an isolated pair of neutral Si and Tc atoms, lowest electronic state found, classical scattering by the repulsive part of the potential, by centre-of-mass energy by scalar-relativistic LDA (remark: not checked against measurements) => transport cross-section σtr at E = 100 eV 3.61 Å², transport cross-section σtr at E = 300 eV 2.22 Å², transport cross-section σtr at E = 1000 eV 1.10 Å², transport cross-section σtr at E = 3000 eV 0.530 Å²